Computed values

tetragonal CuCdAuSiTe4 (space group #82) was studied in HSE06+D3, where its calculated bandgap equals 1.06 eV. GaVO4 (space group P2/c) was studied in HSEsol, where its calculated bandgap equals 5.32 eV.